1. CH2C(O)CHC(CH2)O(ads) → CH2CCHC(CH2)O(ads) + O(ads) on NiSi(010) (Ni/Si termination, b < a < c): RPBE//rev-vdW-DF2 activation energy from the adsorbed reactant 1.51 eV
2. amorphous oxide of In and Zn in the atomic ratio 1:2, O atom (neighbours Zn at 1.92 Å (which has 3 O), Zn at 1.96 Å (4 O), Zn at 2.03 Å (4 O), Zn at 2.06 Å (5 O); 2.75 Å from the defect) at an O vacancy (charge +2; the missing O was bonded to 1 In and 3 Zn; nearest metals In at 2.3 Å, Zn at 2.4 Å, Zn at 2.5 Å, Zn at 2.7 Å and Zn at 3.3 Å): LAK ΔSCF on r2SCAN geometries (remark: not checked against measurements; a learned potential made the glass; without the cell's charged background, about 0.2 eV higher per unit of positive charge) O 1s BE shift vs. mean O BE of the defect-free film 0.52 eV
3. the reactant complex of the gas-phase reaction Ti(N(CH3)2)4 + SiH(NH2)3 → TiH(N(CH3)2)3 + Si(NH2)3(N(CH3)2), singlet; second reactant: a molecular model of a hydride on nitride; surface modeled: silicon nitride: PBE0-D3(BJ)//ωB97X-D3(BJ) (remark: not checked against measurements) ΔH_298 with respect to the isolated reactants -8.3 kJ mol⁻¹
4. amorphous SiO2 slab bearing 4.1 OH per square nanometer of surface, band of the antisymmetric C-H stretch of CH3 bonded to N (the higher in wavenumber of 2 such; 3 modes per cell) at the reacting site before the step O-H* + O-Hf(NEtMe)3* → (O)2Hf(NEtMe)2* + HNEtMe (earlier: Hf(NEtMe)4 binds at O-H and loses NEtMe as HNEtMe), in-plane cell area of 1.5 nm²: rev-vdW-DF2 (remark: such values missed their lab check in r2SCAN+rVV10; one small patch, and a learned potential made the glass) intensity-weighted centroid of the harmonic frequencies 3007 cm-1
5. the reaction Al(C2H5)F2* → Al(C2H5)F* + F* on Al-terminated RuAl(100): rev-vdW-DF2 (remark: this method missed its lab check) activation energy from the adsorbed reactant 1.06 eV, ETS − E(gas-phase reactant) -1.44 eV
6. surface step CH3CHC(C)O* + O* → CH2CHC(C)O* + OH* on the (321) face of molybdenum: harmonic transition-state theory on r2SCAN+rVV10//rev-vdW-DF2 (remark: the same calculation in rev-vdW-DF2 missed its lab check on barriers) log₁₀(k1/s⁻¹), forward step, per site with θ = 1 for each adsorbed reactant, T = 200 °C -2.0, log₁₀(k1/s⁻¹), forward step, per site with θ = 1 for each adsorbed reactant, T = 300 °C 0.7, log₁₀(k1/s⁻¹), forward step, per site with θ = 1 for each adsorbed reactant, T = 400 °C 2.6, log10 of the reverse rate constant in s⁻¹ at 300 °C, per site at unit coverages 0.3
7. Si-I, substitutional silver (Ag_{Si}), charge 0, spin 1/2, about Cs symmetry, nucleus: Ag with 4 Si at 2.45 to 2.48 Å, part of the defect, 2.47 Å from the atom with the most spin: hybrid DFT (HSE06) (remark: not the lowest state that a search found; not HSE06's ground state; may be spin-contaminated; sensitive to the k-mesh) spin-up minus spin-down electron count in the atom's Voronoi cell 0.155 electrons, spin-up minus spin-down s occupation in the atom's PAW sphere -0.003 electrons, l = 1 component of the spin population in the atom's PAW sphere 0.028 electrons, d-orbital spin population in the atom's PAW sphere 0.028 electrons
8. gas-phase dissociative ionization e⁻ + nBuNH2 → CH3CH2CH2CHNH2 + H⁺ + 2 e⁻, parent molecule: butylamine: r2SCAN-D4//ωB97X-D3(BJ) thermodynamic threshold energy at 0 K 17.26 eV
9. amorphous oxide of In and Ga in the atomic ratio 1:2, O atom (bonded to 2 Ga; 3.71 Å from the defect) at interstitial H (charge -1; as a hydroxyl; nearest metals In at 2.6 Å, In at 2.7 Å, Ga at 2.9 Å, Ga at 3.0 Å and Ga at 3.2 Å): DFT (r2SCAN) (remark: not checked against measurements; a learned potential made the glass; metals trap two of the electrons, and in HSE06 such forms are almost never as stable as charge +1; includes a lasting rearrangement of the glass; without the cell's charged background, about 0.2 eV higher per unit of positive charge; with the core hole its sign may differ) ΔEB(O 1s, initial state) with respect to the pristine-film O average -0.29 eV, O 1s BE shift (initial state only, same atom, defective minus pristine) 0.01 eV
10. polar orthorhombic (Pca21) Hf0.5Zr0.5O2 with Te on 6.25% of the cation sites, zero stress, one Hf15Zr15Te2O64 special quasirandom structure (SQS): r2SCAN+rVV10 (remark: not checked against measurements) a-axis lattice constant 5.276 Å, b lattice parameter 5.055 Å, c-axis length 5.074 Å
11. fcc Cu Σ11 (113)[1-10] symmetric tilt GB with Co at the boundary, substitutional (Cu replaced), solute loading 3.14 atoms per nm²: LDA + Landauer transport (remark: the same calculation in r2SCAN missed its lab check on pure metals' clean boundaries; the solute hardly binds there; the solute's site lies off the boundary plane; the functionals differ widely on the added resistance; what a magnetic solute adds depends strongly on the functional; may not be converged) change in specific resistance relative to the clean grain boundary 0.257 fΩ m², AR 0.321 fΩ m², average probability of electron reflection 26.7 %, Landauer conductance per unit cross-sectional area 0.8333 ×10¹⁵ S/m²
12. wz-ZnO:Li,Ga with 8.33% Li and 8.33% Ga as percentages of all cation sites, zero stress, one Zn40Li4Ga4O48 special quasirandom structure (SQS): r2SCAN+rVV10 (remark: not checked against measurements) ε11^S (static, ⊥ c) 8.79, clamped static relative permittivity along the c axis 9.79
13. NH2 adsorption complex on clean Ta(110), molecular adsorbate, areal density 0.81 nm⁻²: r2SCAN+rVV10 surface distortion energy 0.11 eV, adsorbate preparation energy 0.01 eV, interaction energy between the deformed adsorbate and the deformed surface -4.22 eV, nonlocal correlation contribution to the adsorption energy (dispersion) -0.17 eV, adsorption ΔZPE 0.12 eV, top harmonic vibrational wavenumber of the adsorbate 3390 cm-1
14. reactant complex of the gas-phase abstraction Rh(C2H4)2(acac) + OH → Rh(CH3C(O)CHC(CH2)O)(C2H4)2 + H2O, doublet; acac: acetylacetonate: ωB97X-D3(BJ) ΔS with respect to the free reactants at 298 K and 1 bar -131.3 J/(mol K), length of the additional Rh-O bond between the two reactants 2.10 Å, bond order (Mayer) of the additional Rh···O bonding interaction between the reactants 0.85, Hirshfeld group charge Q of the atoms originating from the first reactant 0.34 e, net unpaired spin population on the atoms from the first reactant 0.74
15. the aqueous cleavage of the Si-O bond of Si(OSiH3)2(OH)-OSiH3 (a cluster model of SiO2) by HF2⁻ with NH4⁺, 3 further explicit waters, etchant at 1 mol/L, its parts already together, associative path: r2SCAN-D4/SMD//B3LYP-D4 (remark: this method missed its lab check; the change with temperature is unreliable) log10(k_Eyring/s⁻¹) per bond at 80 °C with 1 mol/L pre-associated etchant 3.7
16. amorphous oxide of In and Ga in the atomic ratio 3:1, Ga atom (bonded to 4 O; 2.58 Å from the defect) at an O vacancy (charge +2; the missing O was bonded to 2 In and 2 Ga; nearest metals In at 2.2 Å, Ga at 2.4 Å, In at 2.5 Å, Ga at 2.6 Å and Ga at 3.4 Å): DFT (r2SCAN) (remark: such values missed their lab check; a learned potential made the glass; includes a lasting rearrangement of the glass) gallium-71 quadrupolar coupling C_Q 22.5 MHz, EFG asymmetry parameter η 0.63